Simulation summary

Calculations on the (30-31) surface of θ-TaN [P-6m2] with DFT-r2SCAN yield a specific surface energy of 3.22 J/m².
Calculations on Na12V4O17 [P1] with DFT-HSE06 yield a calculated band gap of 4.76 eV.
Calculations on In2Be15Mg7Te24 [P1] with DFT-r2SCAN yield a net magnetization of 0.00 μ_B/atom.
Calculations on the (001) facet of Cu4O4N [P-1] with r²SCAN+U+rVV10 yield an ionization potential (IP) of 5.17 eV.
With r²SCAN+U, we obtain for MnNiMg2O4 [P4/mmm] an overpotential for the oxygen evolution reaction (OER) of 0.77 V, a Gibbs free energy change for converting adsorbed OH to adsorbed O of 2.00 eV, an OH* binding free energy ΔG_OH of 0.75 eV and an abs(ΔG_O* − ΔG_OH* − 1.6 eV) of 0.40 eV.
With r²SCAN+rVV10, we obtain for IrFeTa2GeSb [Pmn21] a crystallographic density Dx of 12.77 g/cm3, a formation energy with respect to competing phases of 17 meV/atom and a crystal binding energy relative to isolated atoms of 6.43 eV atom⁻¹.
With DFT-r2SCAN, we obtain for RbAc6P5Te2 [R-3m] a volume per atom of 34.5 Å³ per atom.
With DFT-r2SCAN, we obtain for Sn4Y18Rb3Se17 [Cm] an incompressibility of 58 GPa.